{"compound": "tetragonal NaAmW2O8", "space_group": "I-4, #82", "method": "DFT (r2SCAN)", "effective density of valence states at 300 K [per cm³]": 2.9e+21, "distance to the next valence band of its spin [eV]": 0.00, "distance to the valence top of the other spin [eV]": 1.84}